Simulation summary

## Au$_{3}$Ir$_{2}$Hf$_{3}$ in No. 189, neutral Hf-on-Ir antisite, 24-atom simulation cell
r²SCAN+D3(BJ) results
remark: doubtful
density of electronic states g(E) within roughly 0.4 eV on either side of the Fermi level: 0.537 states/eV per atom

## MgZrAg, (110) film, about 12 Å thick (on the ordered crystal's own axes)
DFT-r2SCAN results
calculated bandgap energy: 0.00 eV

## Co$_{4}$LaB$_{4}$ in No. 86
WC results
density of electronic states g(E) within roughly 0.4 eV on either side of the Fermi level: 0.562 states/eV per atom

## TaNb2WS8 in Pmm2, Sb substituting for S (next to 1 Nb and 2 Ta), 1 in 16
SevenNet-0 (machine-learned potential) results
remark: doubtful: it includes the strain energy of another functional's geometry
substitutional energy: 1.20 eV

## Rh$_{2}$YB$_{2}$C in No. 139, (100) face, 9.4-Å-thick slab
SCAN+rVV10 results
remark: doubtful: it includes the strain energy of another functional's geometry
surface energy: 2.28 J/m2

## kesterite-type ZnCu$_{2}$GeTe$_{4}$, P at the Ge position, on 1 of 4 sublattice sites
SG4 results
calculated HOMO-LUMO energy gap ΔE$_{HL}$: 0.000 eV

## Ga$_{2}$RuCa in No. 62, (100) face, 11.0-Å-thick slab
DFT-r2SCAN results
mean nearest-neighbor separation: 2.592 Å
height difference between the highest and lowest nuclei in the film: 9.446 Å
shortest interatomic distance d$_{min}$: 2.440 Å

## SnCuPd$_{2}$ in No. 123, neutral Cu-on-Sn antisite, 32-atom simulation cell
DFT-r2SCAN results
remark: doubtful: the average over energy may be far from the value at the Fermi level itself, and can even change the other way
density of electronic states g(E) within roughly 0.4 eV on either side of the Fermi level: 0.325 states/eV per atom

## In$_{2}$IrO$_{6}$ in No. 58, (100) face, 10.0-Å-thick slab
DFT-PBEsol results
surface energy: 0.71 J/m2

## NbKO$_{3}$ in No. 38, As at the O position (6-fold site), on 1 of 18 sublattice sites
DFT-PBEsol results
net magnetic moment of the simulation cell (spin only): 1 Bohr magnetons
highest spin magnetic moment among all atomic sites: 0.401 Bohr magnetons

## AgLa$_{2}$Si in No. 11, (010) face, 8.8-Å-thick slab
DFT-PBEsol results
density of electronic states g(E) within roughly 0.2 eV on either side of the Fermi level: 0.978 states/eV per atom

## Pt2Ni2CuRu3 in I4mm
DFT-r2SCAN results
enthalpy of formation: 0.13 eV atom⁻¹